Calculated properties

compound, symmetry, case, theory, optical absorption threshold at 10 per micron [eV], reflectance R at λ = 589 nm [%], refractive index n (λ = 589 nm), extinction coefficient at 589 nm, refractive index n (λ = 193 nm), extinction coefficient at 193 nm
tetragonal BeCaO₂, #122, "+1.5% biaxial strain in the (001) plane, other dimensions held", revTPSS, 5.610, 10.46, 1.956, 0.000, 2.535, 0.726
Lu2Pt2O7, Fd-3m, "-3.6% biaxial strain in the (111) plane, other dimensions held", r2SCAN meta-GGA, 3.383, 21.65, 2.741, 0.000, 2.020, 1.337
Tl2ZnF4, I4/mmm, -2% biaxial strain in the (001) plane, DFT (PBEsol), 3.637, 12.69, 2.107, 0.000, 2.022, 1.076
Ru2As3Bi, Pm, -, r2SCAN+rVV10, 1.024, 47.40, 4.947, 1.501, 1.161, 2.633
trigonal BTe, #164, -, revM11, 7.688, 15.70, 2.312, 0.000, 2.892, 0.000
orthorhombic strontium peroxide (SrO₂), #62, "+1.6% biaxial strain in the (001) plane, other dimensions held", r2SCAN meta-GGA, 6.487, 6.791, 1.705, 0.000, 1.954, 0.142
Ba3GeS4, P4/mmm, -, DFT (PBEsol), 1.869, 36.13, 3.624, 1.146, 2.246, 1.475
tetragonal FrLiHgTe₂, #119, -, r2SCAN0, 2.990, 21.28, 2.713, 0.004, 2.450, 1.745
tetragonal Sr₂Ca₂Bi₂Se, #139, -, r2SCAN meta-GGA, 1.641, 36.65, 3.752, 1.052, 0.926, 1.449
tetragonal CuPN₂, #122, -2.4% uniaxial strain along [001], mBJ, 3.646, 16.71, 2.383, 0.000, 2.008, 0.784
monoclinic AgAlGeS₄, #5, -, r2SCAN meta-GGA, 3.119, 21.97, 2.761, 0.087, 2.413, 1.413
rhombohedral BaLi₄Sb₂, #166, +4.5% shear strain between [0001] and [11-20], HSE06 hybrid DFT, 2.038, 36.44, 3.921, 0.677, 1.004, 1.968